Simulation summary

an additional C atom in a-Ta50N32O18 (in one cell, at the most stable site, with nearby atoms Ta 2.13, Ta 2.17, Ta 2.17, Ta 2.18, Ta 2.38, Ta 2.41 Å away) was studied in DFT-r2SCAN (remark: a most stable site has a host atom moved to another place, and a lower one may have been missed; a learned potential made the glass), where its q_Bader(C) equals -1.89 e, its approximate V̄_C per atom equals 5.0 Å^3 and its maximum atomic displacement in the host (occurring for N) equals 3.90 Å.
gaseous RuH2(CO)3 (name: tricarbonyldihydridoruthenium) was studied in binary-encounter-Bethe (BEB) theory on Hartree-Fock orbitals with an ωB97M-V threshold (remark: not checked against measurements), where its total cross section for ionization by electron impact at 10 eV equals 0.0819 Å² and its total cross section for ionization by electron impact at 12 eV equals 0.472 Å².